Computed values

Task: estimate the r²SCAN+SOC result for Sc$_2$Te$_3$ (#148) (remark: doubtful: the gap is so narrow that the bands may be inverted).
Answer: harmonic mean of the directional hole effective masses 0.168 m₀

Task: estimate the GAM result for a $\mathrm{Nb_{Hf}}$ center in ordered Hf$_{0.5}$Zr$_{1.5}$N (#65) (on 1 of 4 sublattice sites).
Answer: average DOS within approximately ±0.4 eV of the Fermi level 0.455 states/eV per atom

Q: What does WC give for a (100)-oriented film of LaRhPdP$_2$ (roughly 8 angstroms thick, using the ordered phase's crystallographic axes, outermost lanthanum atoms replaced by yttrium)?
A: The WF is 4.3 eV.

Q: What does LDA give for Ti$_6$CrGa$_5$(001) (#71) (12.0 Å thick)?
A: The WF is 4.2 eV.

Task: estimate the HISS result for Na$_4$GaI$_5$(110) (#12) (8.6 Å thick).
Answer: calculated E$_g$ 4.1 eV

Q: What does AM05 give for a $\mathrm{O_{i}}^{×}$ center in hexagonal Nb$_5$Ge$_3$ (32-atom simulation cell)?
A: The average DOS within approximately ±0.4 eV of the Fermi level is 0.626 states/eV per atom.

Task: estimate the SevenNet-l3i5 (machine-learned potential) result for N substituting for C (next to 6 Zr) in HfZr3Al2C2 (P3m1) (1 in 8).
Answer: substitution energy E$_{sub}$ -1.8 eV

Task: estimate the HSE06 result for a neutral Au-on-Hf antisite in Hf3AuN (Pm-3m) (40-atom cell, from the pure elements) (remark: doubtful: it includes the strain energy of another functional's geometry).
Answer: E$_f$ 2.5 eV